the reaction Al(C2H5)(EtCp)* → Al(C2H5)* + (EtCp)* on Al-terminated Ni2Al3(10-11) was studied in harmonic transition-state theory on r2SCAN+rVV10//rev-vdW-DF2 (remark: the same calculation in rev-vdW-DF2 missed its lab check on barriers; an adsorbate's ring lies on the surface, and has nearly left its metal; the saddle has no imaginary mode on a rigid slab; the barrier may be too low, as DFT didn't follow the whole path), where its log10 of the forward rate coefficient in s⁻¹ at 200 °C equals 11.9, its log10 of the forward rate coefficient in s⁻¹ at 300 °C equals 12.0 and its log10 of the forward rate coefficient in s⁻¹ at 400 °C equals 12.1.
the reaction Ir(CH2CHCHCH2)(Cp)* → Ir(CH2CHCHCH2)* + (Cp)* on Ir(211) was studied in harmonic transition-state theory on rev-vdW-DF2 (remark: this method missed its lab check on barriers; DFT didn't follow the whole path), where its log10 of the forward rate coefficient in s⁻¹ at 200 °C equals 12.3, its log10 of the forward rate coefficient in s⁻¹ at 300 °C equals 12.4, its log10 of the forward rate coefficient in s⁻¹ at 400 °C equals 12.4 and its log10 of the reverse rate constant in s⁻¹ at 300 °C, per site at unit coverages equals -3.9.
the reaction MoO2(acac)2* + O* → MoO2(CH3C(O)CHC(CH2)O)(acac)* + OH* on Mo(321) precovered with 7.8 O per nm² (1.67 nm² cell, acac: acetylacetonate) was studied in harmonic transition-state theory on r2SCAN+rVV10//rev-vdW-DF2 (remark: the same calculation in rev-vdW-DF2 missed its lab check on clean surfaces' barriers; the layer rearranges into a higher form than its reference, and a lower one may exist; no saddle, and the path may rise further; may be too fast, as any rise to the separated fragments isn't counted), where its lg(k$_f$/s⁻¹) at 200 °C, site-normalised, unit coverages equals -4.1, its lg(k$_f$/s⁻¹) at 300 °C, site-normalised, unit coverages equals -1.6 and its lg(k$_f$/s⁻¹) at 400 °C, site-normalised, unit coverages equals 0.2.
the reaction Ru(cymene)(tmm)* → Ru(tmm)* + cymene* on Ru(0001) precovered with 1.9 tmm per nm² (1.59 nm² cell, cymene: p-cymene, tmm: trimethylenemethane) was studied in harmonic transition-state theory on rev-vdW-DF2 (remark: this method missed its lab check on clean surfaces' barriers; DFT didn't follow the whole path; may be too fast, as any rise to the separated fragments isn't counted), where its log10 of the forward rate coefficient in s⁻¹ at 200 °C equals -1.6, its log10 of the forward rate coefficient in s⁻¹ at 300 °C equals 1.1, its log10 of the forward rate coefficient in s⁻¹ at 400 °C equals 2.9 and its log10 of the unblocked reaction probability per gas-surface encounter at 300 °C (no blocking by the layer) equals -8.7.
Within harmonic transition-state theory on RPBE//rev-vdW-DF2, the reaction SiHCl3* → SiCl3* + H* on Si-terminated tetragonal MoSi2(112) precovered with 3.6 (Cp) per nm² (1.65 nm² of surface per periodic cell) (remark: the barrier may be too high, as the path starts above the reactants' lowest state; the layer rearranges into a higher form than its reference, and a lower one may exist; the search may have missed a lower arrangement of the layer; the barrier may be too low, as DFT didn't follow the whole path; may be too fast, as any rise to the separated fragments isn't counted; the reactant is unbound in this method, so this means little) is found to have a log10 of the forward rate coefficient in s⁻¹ at 200 °C of -11.9, a log10 of the forward rate coefficient in s⁻¹ at 300 °C of -7.7 and a log10 of the forward rate coefficient in s⁻¹ at 400 °C of -4.7.
Within harmonic transition-state theory on optB88-vdW//rev-vdW-DF2, the reaction step from WCl$_6$* and AlH$_3$* to WCl$_5$* and AlH$_3$Cl* on the W(110) facet (remark: the same calculation in rev-vdW-DF2 missed its lab check on barriers; close to its periodic image, so may depend on the cell's size; the path may rise further; only an estimate, as no saddle converged; further bonds break past the saddle) is found to have a lg(k$_f$/s⁻¹) at 200 °C, site-normalised, unit coverages of 6.1, a lg(k$_f$/s⁻¹) at 300 °C, site-normalised, unit coverages of 7.0, a lg(k$_f$/s⁻¹) at 400 °C, site-normalised, unit coverages of 7.6 and a log10 of the reverse rate constant in s⁻¹ at 300 °C, per site at unit coverages of -24.9.
CH$_2$CHCH(CH$_2$)O* + O* -> CH$_2$CCH(CH$_2$)O* + OH* on Rh (100) was studied in harmonic transition-state theory on optB88-vdW//rev-vdW-DF2 (remark: the same calculation in rev-vdW-DF2 missed its lab check on barriers), where its lg(k$_f$/s⁻¹) at 200 °C, site-normalised, unit coverages equals 0.2, its lg(k$_f$/s⁻¹) at 300 °C, site-normalised, unit coverages equals 2.4, its lg(k$_f$/s⁻¹) at 400 °C, site-normalised, unit coverages equals 3.9 and its log10 of the reverse rate constant in s⁻¹ at 300 °C, per site at unit coverages equals 4.2.
the reaction SiH3CH3* → SiH2CH3* + H* on Co/Si-terminated CoSi(100) precovered with 0.6 iPr-dad per nm² (1.56 nm² cell, iPr-dad: 1,4-diisopropyl-1,4-diazabutadiene) was studied in harmonic transition-state theory on rev-vdW-DF2 (remark: this method missed its lab check on clean surfaces' barriers; an adsorbed state may be short-lived; it may split as it lands), where its log10 of the forward rate coefficient in s⁻¹ at 200 °C equals 11.3, its log10 of the forward rate coefficient in s⁻¹ at 300 °C equals 11.6 and its log10 of the forward rate coefficient in s⁻¹ at 400 °C equals 11.9.
the reaction Ti(CH3)Cl3* → Ti(CH2)Cl3* + H* on Al-terminated Al3Ti(110) was studied in harmonic transition-state theory on rev-vdW-DF2 (remark: this method missed its lab check on barriers), where its log10 of the forward rate coefficient in s⁻¹ at 200 °C equals 0.7, its log10 of the forward rate coefficient in s⁻¹ at 300 °C equals 2.8, its log10 of the forward rate coefficient in s⁻¹ at 400 °C equals 4.4, its log10 of the reverse rate constant in s⁻¹ at 300 °C, per site at unit coverages equals 5.8 and its log10 of the reactive sticking probability at 300 °C equals 0.0.
Within harmonic transition-state theory on RPBE//rev-vdW-DF2, the reaction Al(N(CH3)2)2* + CuCl* → Al(N(CH3)2)2Cl* + Cu* on Al/Cu-terminated η2-CuAl(001) (axes b < c < a) is found to have a lg(k$_f$/s⁻¹) at 200 °C, site-normalised, unit coverages of 1.0, a lg(k$_f$/s⁻¹) at 300 °C, site-normalised, unit coverages of 3.1, a lg(k$_f$/s⁻¹) at 400 °C, site-normalised, unit coverages of 4.5 and a log10 of the reverse rate constant in s⁻¹ at 300 °C, per site at unit coverages of 4.0.
Within harmonic transition-state theory on r2SCAN+rVV10//rev-vdW-DF2, the reaction SiH4* → SiH3* + H* on Si-terminated CoSi2(111) precovered with 1.3 iPr-amd per nm² (1.49 nm² cell, iPr-amd: N,N'-diisopropylacetamidinate) (remark: the same calculation in rev-vdW-DF2 missed its lab check on clean surfaces' barriers) is found to have a log10 of the forward rate coefficient in s⁻¹ at 200 °C of 7.7, a log10 of the forward rate coefficient in s⁻¹ at 300 °C of 8.4, a log10 of the forward rate coefficient in s⁻¹ at 400 °C of 8.8, a log10 of the reverse rate constant in s⁻¹ at 300 °C, per site at unit coverages of -0.4 and a log10 of the unblocked reaction probability per gas-surface encounter at 300 °C (no blocking by the layer) of -3.6.
Within harmonic transition-state theory on r2SCAN+rVV10//rev-vdW-DF2, AlF$_3$* → AlF$_2$* + F* on C-precovered, Al-terminated Al$_3$Ta(110) (8.6 C/nm²) (1.4 nm² of surface per periodic cell) (remark: the same calculation in rev-vdW-DF2 missed its lab check on clean surfaces' barriers; the surface itself rearranges; the layer rearranges into a lower form than its reference; the layer has a lower arrangement that the search missed; counts from the reactant's rearranged layer; the top may be too high, as its layer is in a higher form than the reactant's; may include a further rebuilding of the surface) is found to have a log10 of the forward rate coefficient in s⁻¹ at 200 °C of 9.3, a log10 of the forward rate coefficient in s⁻¹ at 300 °C of 10.0 and a log10 of the forward rate coefficient in s⁻¹ at 400 °C of 10.6.
Within harmonic transition-state theory on r2SCAN+rVV10//rev-vdW-DF2, the surface reaction CH$_2$CHCH_ads → CH$_2$CHC_ads + H_ads on single-crystal Pt(111) (remark: the same calculation in rev-vdW-DF2 missed its lab check on barriers) is found to have a log10 of the forward rate coefficient in s⁻¹ at 200 °C of 10.4, a log10 of the forward rate coefficient in s⁻¹ at 300 °C of 10.9, a log10 of the forward rate coefficient in s⁻¹ at 400 °C of 11.3 and a log10 of the reverse rate constant in s⁻¹ at 300 °C, per site at unit coverages of 7.2.
the reaction HfCp2(NH)* + H* → HfCp(NH)* + CpH* on Hf/N-terminated HfN(100) was studied in harmonic transition-state theory on RPBE//rev-vdW-DF2 (remark: an adsorbate's ring lies on the surface, and has nearly left its metal; the saddle is only one stage's, and another may be higher; the barrier may be far too high, as the path may not begin at the reactant's lowest pose; DFT didn't follow the whole path), where its lg(k$_f$/s⁻¹) at 200 °C, site-normalised, unit coverages equals -6.7, its lg(k$_f$/s⁻¹) at 300 °C, site-normalised, unit coverages equals -3.3 and its lg(k$_f$/s⁻¹) at 400 °C, site-normalised, unit coverages equals -0.9.
Within harmonic transition-state theory on rev-vdW-DF2, the reaction Ti(CH3)Cl3* + SiI3* → Ti(CH3)Cl2* + SiClI3* on Si/Ti-terminated C54-TiSi2(131) (axes a < b < c) (remark: this method missed its lab check on barriers; the barrier may be far too high, as the top wasn't joined to the reactant; no saddle, as the path falls straight to the products; a reactant or product has no intact minimum) is found to have a lg(k$_f$/s⁻¹) at 200 °C, site-normalised, unit coverages of -7.0, a lg(k$_f$/s⁻¹) at 300 °C, site-normalised, unit coverages of -3.5 and a lg(k$_f$/s⁻¹) at 400 °C, site-normalised, unit coverages of -1.0.
Within harmonic transition-state theory on r2SCAN+rVV10//rev-vdW-DF2, the elementary step MoOBr$_3$* + * → MoOBr$_2$* + Br* on Mo$_5$Si$_3$(110) with Si termination (remark: the same calculation in rev-vdW-DF2 missed its lab check on barriers; the barrier may be too low, as DFT didn't follow the whole path) is found to have a log10 of the forward rate coefficient in s⁻¹ at 200 °C of 9.9, a log10 of the forward rate coefficient in s⁻¹ at 300 °C of 10.3, a log10 of the forward rate coefficient in s⁻¹ at 400 °C of 10.6 and a log10 of the reverse rate constant in s⁻¹ at 300 °C, per site at unit coverages of 2.2.
the elementary step SiH$_2$I* → SiH$_2$* + I* at the Si/Ti-terminated (0001) surface of Ti$_5$Si$_3$ was studied in harmonic transition-state theory on RPBE//rev-vdW-DF2 (remark: the program warned about an electronic state; a lower path, on which other bonds change too, may exist; a much lower path may exist; no saddle was found on the path), where its log10 of the forward rate coefficient in s⁻¹ at 200 °C equals 2.8, its log10 of the forward rate coefficient in s⁻¹ at 300 °C equals 4.7, its log10 of the forward rate coefficient in s⁻¹ at 400 °C equals 6.1 and its log10 of the reverse rate constant in s⁻¹ at 300 °C, per site at unit coverages equals -2.6.
the elementary step CH$_3$C(CH)O* + * → CH$_3$CCH* + O* on NiAl(100) with Al termination was studied in harmonic transition-state theory on r2SCAN+rVV10//rev-vdW-DF2 (remark: the same calculation in rev-vdW-DF2 missed its lab check on barriers; the surface itself rearranges), where its log10 of the forward rate coefficient in s⁻¹ at 200 °C equals 4.2, its log10 of the forward rate coefficient in s⁻¹ at 300 °C equals 5.5, its log10 of the forward rate coefficient in s⁻¹ at 400 °C equals 6.5 and its log10 of the reverse rate constant in s⁻¹ at 300 °C, per site at unit coverages equals -0.2.
the reaction SiFI₃* → SiFI₂* + I* on Si-terminated ZrSi₂(021) (axes c < a < b) was studied in harmonic transition-state theory on r2SCAN+rVV10//rev-vdW-DF2 (remark: the same calculation in rev-vdW-DF2 missed its lab check on barriers; the saddle is mainly another motion than the bond's breaking), where its log10 of the forward rate coefficient in s⁻¹ at 200 °C equals 12.1, its log10 of the forward rate coefficient in s⁻¹ at 300 °C equals 12.1, its log10 of the forward rate coefficient in s⁻¹ at 400 °C equals 12.2, its log10 of the reverse rate constant in s⁻¹ at 300 °C, per site at unit coverages equals -5.0 and its log10 of the reactive sticking probability at 300 °C equals -0.1.
Al(CH$_3$)$_2$Cl* → Al(CH$_3$)Cl* + CH$_3$* over CoAl(110) terminated by Al and Co, Cl precoverage 6.6 nm⁻² (0.91 nm² of surface per periodic cell) was studied in harmonic transition-state theory on r2SCAN+rVV10//rev-vdW-DF2 (remark: the same calculation in rev-vdW-DF2 missed its lab check on clean surfaces' barriers; the energy of spin polarization is rev-vdW-DF2's; an adsorbed state may be short-lived; the program warned about an electronic state; the layer rearranges into a higher form than its reference, and a lower one may exist; the slab's lower magnetic state isn't used; may be too fast, as any rise to the separated fragments isn't counted), where its log10 of the forward rate coefficient in s⁻¹ at 200 °C equals 8.4, its log10 of the forward rate coefficient in s⁻¹ at 300 °C equals 9.0 and its log10 of the forward rate coefficient in s⁻¹ at 400 °C equals 9.5.
the reaction AlCpCl2* → AlCpCl* + Cl* on Al-terminated D023-ZrAl3(110) was studied in harmonic transition-state theory on rev-vdW-DF2 (remark: this method missed its lab check on barriers), where its log10 of the forward rate coefficient in s⁻¹ at 200 °C equals 12.0, its log10 of the forward rate coefficient in s⁻¹ at 300 °C equals 12.1, its log10 of the forward rate coefficient in s⁻¹ at 400 °C equals 12.2, its log10 of the reverse rate constant in s⁻¹ at 300 °C, per site at unit coverages equals 11.5 and its log10 of the reactive sticking probability at 300 °C equals 0.0.
the step RuO$_4$* → RuO$_3$* + O* on O-precovered CsCl-type RuSi(110) (Ru/Si termination, 12.3 O nm⁻²) (0.97 nm² of surface per periodic cell) was studied in harmonic transition-state theory on optB88-vdW//rev-vdW-DF2 (remark: the same calculation in rev-vdW-DF2 missed its lab check on clean surfaces' barriers; the surface itself rearranges; the layer rearranges into a higher form than its reference, and a lower one may exist; an adsorbed state may be short-lived; the layer has a lower arrangement that the search missed; the barrier may be too high, as the path starts above the reactants' lowest state; the search may have missed a lower arrangement of the layer; may include a further rebuilding of the surface; an earlier saddle may be higher; may be too fast, as any rise to the separated fragments isn't counted), where its log10 of the forward rate coefficient in s⁻¹ at 200 °C equals 6.0, its log10 of the forward rate coefficient in s⁻¹ at 300 °C equals 7.2 and its log10 of the forward rate coefficient in s⁻¹ at 400 °C equals 8.0.
Within harmonic transition-state theory on optB88-vdW//rev-vdW-DF2, the reaction Al(EtCp)(CH3)2* → Al(EtCp)(CH3)* + CH3* on Al-terminated RuAl(100) (remark: the same calculation in rev-vdW-DF2 missed its lab check on barriers; an adsorbate's ring lies on the surface, and has nearly left its metal) is found to have a log10 of the forward rate coefficient in s⁻¹ at 200 °C of 3.3, a log10 of the forward rate coefficient in s⁻¹ at 300 °C of 5.1 and a log10 of the forward rate coefficient in s⁻¹ at 400 °C of 6.4.
Within harmonic transition-state theory on RPBE//rev-vdW-DF2, the HfSi(210) surface reaction SiF$_2$I* → SiFI* + F* (Si-terminated slab, cell edges b < c < a) is found to have a log10 of the forward rate coefficient in s⁻¹ at 200 °C of 9.9, a log10 of the forward rate coefficient in s⁻¹ at 300 °C of 10.5, a log10 of the forward rate coefficient in s⁻¹ at 400 °C of 10.9 and a log10 of the reverse rate constant in s⁻¹ at 300 °C, per site at unit coverages of 8.9.